| Crystal | Space group | Case | Method | Remark | Result |
|---|---|---|---|---|---|
| MoW | Cmme, orthorhombic | biaxially strained by +2% in the (010) plane | MACE-MPA-0 (machine-learned potential) | - | E_strain 19.06 meV atom⁻¹; mean in-plane stress σ∥ (positive = tensile) 9.192 GPa |
| CuZnO2 | P4mm, tetragonal | - | DFT-LDA | doubtful | density of electronic states g(E) within roughly 0.4 eV on either side of the Fermi level 0.320 states/eV per atom |
| NiFe6Y3B2 | P63/mmc, hexagonal | - | DFT (PBE) | - | volume per atom 13.7 Å³ per atom |
| PbMgCSe | R3m, rhombohedral | - | DFT-LDA | - | density of electronic states g(E) within roughly 0.2 eV on either side of the Fermi level 0.270 states/eV per atom; average Fermi velocity 2.762 10⁵ m/s |